* monoclinic VNb2TaC2 in Cm: MACE-MPA-0 (machine-learned potential) bulk modulus 230 GPa
* tetragonal AlTiSc2O6 in P4/mmm: SevenNet-l3i5 (machine-learned potential) V/N 11 Å3/atom
* tetragonal VTiO4 in I-4m2: PBE V/N 11 Å3/atom
* tetragonal PbLi4Se2I2 in P4/mmm: PBE (remark: without LO-TO splitting) highest optical phonon frequency at Γ 406 cm-1
* orthorhombic CSi2O6 in C222: AM05+U calculated electronic band gap 6.2 eV
* orthorhombic Zr2LaNaO6 in Pmma, under biaxial strain of +3.6% in the (010) plane: r2SCAN maximum first-shell bond length around oxygen 2.447 angstrom, strain perpendicular to the (010) plane -2.037 %
* tetragonal Ge2Si in I4/mmm: LDA average vF 11.03 10⁵ m/s
* orthorhombic Pb2STe in Pmm2, under biaxial strain of -3% in the (100) plane: r2SCAN V/N 31 Å3/atom